DFT results

| Crystal | System | Functional | Remark | φ (uncoated substrate) [eV] |
|---|---|---|---|---|
| clean Ir(111) | ordered monolayer of the thiol C11H24S (R-SH → RS* + ½ H2, R = undecyl), 5.24 × 10¹⁴ molecules/cm², 1 per cell | optB88-vdW on rev-vdW-DF2 geometries | not checked against measurements; noisy by about 0.05 eV | 5.77 |
| clean Cu(100) | ordered monolayer of the alcohol C18H38O (R-OH → RO* + ½ H2, R = octadecyl), 3.94 × 10¹⁴ molecules/cm², 1 per cell | optB88-vdW on rev-vdW-DF2 geometries | not checked against measurements; noisy by about 0.05 eV | 4.82 |
| clean Ti(0001) | ordered monolayer of the thiol C12H26S (R-SH → RS* + ½ H2, R = dodecyl), 4.49 × 10¹⁴ molecules/cm², 1 per cell | BEEF-vdW on rev-vdW-DF2 geometries | not checked against measurements; r2SCAN+rVV10's magnetism here may be an artefact | 4.54 |
| bare Al(111) | ordered monolayer of the alkyne C14H26 (R-C≡CH → RCC* + ½ H2, R = dodecyl), 4.15 molecules per nm², 2 per cell | r²SCAN+rVV10 on rev-vdW-DF2 geometries | not checked against measurements | 4.15 |
| clean Nb(110) | ordered monolayer of the carboxylic acid C9H18O2 (R-COOH → RCOO* + ½ H2, R = octyl), 5.21 × 10¹⁴ molecules/cm², 2 per cell | optB88-vdW on rev-vdW-DF2 geometries | not checked against measurements; noisy by about 0.05 eV | 4.70 |